{"compound": "H/Si(001)-(2×1) (fully covered apart from the reacting sites)", "system": "band of the antisymmetric stretch of H bonded to B and Si (mixed with the symmetric stretch of H bonded to B and Si; one mode per cell) at the reacting site after the step B2H6(g) → BH3* + BH3(g) (at the two atoms of one dimer (bare Si and bare Ge)), cell area 2.4 nm²", "method": "rev-vdW-DF2", "remark": "the product may have lower forms", "harmonic frequency ω [cm-1]": 1348}